Compound & Space group & Method & Remark & Result \\
\hline
Al0.875Ga0.125As0.6875P0.3125/AlAs1−xPx (x = 0.875) interface (substrate: GaAs(001)) & - & HSE06 + SOC & - & CBO (AlAs0.125P0.875 − Al0.875Ga0.125As0.6875P0.3125) -0.313 eV; VBO (Al0.875Ga0.125As0.6875P0.3125 − AlAs0.125P0.875) 0.256 eV; theoretical bandgap of Al0.875Ga0.125As0.6875P0.3125 1.92 eV; theoretical bandgap of AlAs0.125P0.875 1.86 eV \\
P41212 SiO2(101) on P-3m1 BaMg2Sb2(0001) & - & r2SCAN+rVV10 with HSE06 band edges & - & VBO (SiO2 − BaMg2Sb2) -4.59 eV; CBO (SiO2 − BaMg2Sb2) 1.80 eV \\
Sc6SiS4 & #63 & r2SCAN meta-GGA & the magnetic order is undecided & net magnetization 0.00 Bohr magnetons per atom \\
cubic BaF2(111)/cubic Na3OCl(100), lattice match 3 & - & r2SCAN+rVV10 with HSE06 band edges & - & VBO (BaF2 − Na3OCl) -3.72 eV; CBO (BaF2 − Na3OCl) 1.45 eV \\
P63/mmc WB2(0001) on F-43m CdTe(110) & - & r2SCAN+rVV10 & - & shortest distance across the interface 2.68 Å; interface dipole potential 0.892 eV \\
tetragonal InGaAs2(001) [zincblende (100)]/cubic InP(100) junction, lattice match 2 & - & r2SCAN+rVV10 & - & W_sep 2.09 J m-2; shortest distance across the interface 2.55 Å; interface dipole potential -0.0850 eV \\
Fm-3m DyH2(110) on F-43m CdS(110) & - & r2SCAN+rVV10 with HSE06 band edges & this method failed a lab check: a barrier's change between two metals on one substrate; 4f levels left out & n-type SBH 0.218 eV; p-type SBH 1.89 eV \\
orthorhombic SrCaSi(001)/rhombohedral Al2O3(11-23), lattice match 4 & - & r2SCAN+rVV10 with HSE06 band edges & - & VBO (SrCaSi − Al2O3) 4.75 eV; CBO (SrCaSi − Al2O3) -2.61 eV \\
cubic ZrRu(110)/cubic AuZn(110) junction & - & r2SCAN+rVV10 & - & W_sep 3.61 J m-2; shortest distance across the interface 2.70 Å; Φ(ZrRu) − Φ(AuZn) -0.572 eV \\
Mo(110)/TiO2(110) (brookite structure) interface & - & r2SCAN+rVV10 & - & metal–substrate distance 1.88 Å \\
Na(110)/LaScO3(100) (orthorhombic perovskite type) interface & - & r2SCAN+rVV10 & this method failed a lab check: a work of adhesion's change between two substrates & W_sep 0.710 J m-2; adhesion work (no more than twice the surface energy of the metal) 0.526 J m-2; wetting angle 0 ° \\
Fm-3m ThP(100) on Fm-3m MgSe(100) & - & r2SCAN+rVV10 & this method failed a lab check: work of separation & W_sep 0.560 J m-2 \\
tetragonal Ta4N5(100)/rhombohedral BaGeF6(11-20) junction & - & r2SCAN+rVV10 & - & shortest distance across the interface 2.16 Å; interface dipole potential 0.0493 eV \\
F-43m NiMnSb(100) on Fm-3m TiN(100) & - & r2SCAN+rVV10 & - & W_sep 2.88 J m-2; shortest distance across the interface 1.84 Å; Φ(NiMnSb) − Φ(TiN) 1.17 eV \\
Pnnm PtO2(010) on Fd-3m Si(110) & - & r2SCAN+rVV10 with HSE06 band edges & - & VBO (PtO2 − Si) -0.256 eV; CBO (PtO2 − Si) 0.741 eV \\
orthorhombic Si2CN4(100)/cubic InP(110) & - & r2SCAN+rVV10 with HSE06 band edges & - & VBO (Si2CN4 − InP) -1.48 eV; CBO (Si2CN4 − InP) 2.91 eV \\
P-3m1 SrZn2As2(10-11) on I-42d CuGaSe2(101) & - & r2SCAN+rVV10 & - & W_sep 0.574 J m-2; shortest distance across the interface 2.34 Å; interface dipole potential -0.687 eV \\
tetragonal CoSn2(101) on cubic C(100) & - & r2SCAN+rVV10 with HSE06 band edges & this method failed a lab check: a barrier's change between two metals on one substrate & n-type SBH 4.46 eV; p-type SBH 0.847 eV \\
cubic Al(100) on monoclinic As2S3(010) & - & r2SCAN+rVV10 with HSE06 band edges & this method failed a lab check: a barrier's change between two metals on one substrate & n-type SBH 1.44 eV; p-type SBH 1.27 eV \\
cubic Ag(111)/monoclinic Zn2V2O7(110) junction & - & r2SCAN+rVV10 & this method failed a lab check: work of separation & W_sep 0.669 J m-2 \\
MgHgSe2 & Pmn21 & derived from HSE06 and from an estimate of the branch point (r2SCAN) & - & EBP − E_CBM (shifted) 0.007 eV \\
orthorhombic ZnSb(100)/orthorhombic Sb2S3(101) junction & - & r2SCAN+rVV10 & - & W_sep 0.219 J m-2; shortest distance across the interface 2.40 Å; interface dipole potential 0.178 eV \\
monoclinic Ta2Se3(10-1)/orthorhombic BaPbO3(121) junction & - & r2SCAN+rVV10 & this method failed a lab check: work of separation & W_sep 1.67 J m-2 \\
rhombohedral Sb(0001)/cubic C(111) junction & - & r2SCAN+rVV10 & - & shortest distance across the interface 2.35 Å \\
orthorhombic AlInN2(110) [wurtzite (10-10)]/rhombohedral NaLuS2(0001) junction, lattice match 2 & - & r2SCAN+rVV10 & - & W_sep 0.764 J m-2; shortest distance across the interface 2.27 Å; interface dipole potential 2.11 eV \\
tetragonal In(001)/tetragonal HfSiS(001) junction & - & r2SCAN+rVV10 & - & W_sep 0.448 J m-2; shortest distance across the interface 2.95 Å; Φ(In) − Φ(HfSiS) -0.698 eV \\
Fm-3m Ag(111) on Fm-3m Na2Te(111) & - & r2SCAN+rVV10 with HSE06 band edges & this method failed a lab check: a barrier's change between two metals on one substrate & n-type SBH 0.814 eV; p-type SBH 1.91 eV \\
rhombohedral PtTe(0001) on cubic GaAs(111)B & - & r2SCAN+rVV10 with HSE06 band edges & this method failed a lab check: a barrier's change between two metals on one substrate & n-type SBH 1.31 eV; p-type SBH 8.74e-05 eV \\
cubic BeTe(110)/tetragonal AgAlS2(101) & - & r2SCAN+rVV10 with HSE06 band edges & - & VBO (BeTe − AgAlS2) 0.858 eV; CBO (BeTe − AgAlS2) 0.0494 eV \\
Fm-3m Co2MnGe(111) on Fm-3m Na2Se(111) & - & r2SCAN+rVV10 & - & shortest distance across the interface 2.56 Å; interface dipole potential 2.31 eV \\
tetragonal CdSiAs2(110)/hexagonal CdS(10-10) junction & - & r2SCAN+rVV10 & - & W_sep 0.540 J m-2; shortest distance across the interface 2.31 Å; interface dipole potential -0.220 eV \\
orthorhombic GeSe(100)/monoclinic In6S7(001) junction & - & r2SCAN+rVV10 & - & W_sep 0.251 J m-2; shortest distance across the interface 3.22 Å; interface dipole potential 0.151 eV \\